[PET-OMat-S (machine-learned potential)] AlInSSe2 (Cc): formation energy = -0.7 eV/atom
[PET-OMat-S (machine-learned potential)] V3Zn6Al2Ga (C2/m), (001) biaxial strain, ε = -2.25%: min. optical phonon freq. at Γ (imag. as negative) = 114.6 cm⁻¹
[DFT (r2SCAN)] WN2 (P-6m2), +2.4% biaxial strain in the (10-10) plane, other dimensions held: nearest-neighbor distance averaged over all atoms = 1.671 Å, d_min(W–first shell) = 2.105 Å, longest W–neighbour distance in the first coordination sphere = 2.127 Å
[EAM (force field)] CuAl5 (P2/m): polycrystalline shear modulus in the Voigt-Reuss-Hill approximation = 35.66 GPa, Young's modulus (Voigt–Reuss–Hill average) = 94.88 GPa, isotropic Poisson ratio (VRH) = 0.331, longitudinal sound velocity v_l (polycrystalline) = 6.378 km/s, transverse sound velocity v_t of the polycrystalline aggregate = 3.209 km/s, elastic-constant Debye temperature T_D = 426.4 K